DFT-HSE06 predicts that magnesium molybdenum oxide (Mg$_{3}$MoO$_{6}$) in R3, rhombohedral has a calculated E$_{g}$ of 4.0 eV.
G0W0 with spin-orbit coupling gives Ba4Ta2S9 in P2/c a calculated E$_{g}$ of 2.6 eV.
DFT-HSE06 gives Ca$_{2}$PbSnSi$_{2}$O$_{10}$ in P$\bar{1}$, triclinic a calculated E$_{g}$ of 3.6 eV.
G0W0 with spin-orbit coupling predicts that Zr$_{2}$ON$_{2}$ in C2/m, monoclinic has a calculated E$_{g}$ of 2.9 eV.
DFT-HSE06 gives Hf$_{2}$N$_{2}$Po in C2/c, monoclinic a calculated E$_{g}$ of 1.5 eV.
DFT-HSE06 predicts that barium scandium neptunium oxide (Ba$_{4}$Sc$_{3}$NpO$_{12}$) in Im$\bar{3}$m, cubic has a calculated E$_{g}$ of 1.0 eV.
DD-r²SCANH with spin-orbit coupling predicts that glaserite-type Tl$_{2}$MoO$_{4}$ in P$\bar{3}$m1, trigonal has a calculated E$_{g}$ of 4.8 eV.
DFT-r2SCAN gives RbBaVSe4 in Pnma a calculated E$_{g}$ of 1.1 eV.
DFT-HSE06 predicts that AgZn2GaSe4 in I-42m has a calculated E$_{g}$ of 1.9 eV.
G0W0 with spin-orbit coupling gives Ga$_{2}$GeSe$_{4}$ in P2$_{1}$, monoclinic a calculated E$_{g}$ of 2.1 eV.
PBE0 gives lanthanum neodymium oxide (LaNdO$_{3}$) in Pna2$_{1}$, orthorhombic (remark: 4f levels left out) a calculated E$_{g}$ of 6.2 eV.
DD-r²SCANH with spin-orbit coupling gives mercury cadmium beryllium telluride (Hg$_{3}$Cd$_{2}$Be$_{5}$Te$_{10}$) in C2, monoclinic a calculated E$_{g}$ of 2.0 eV.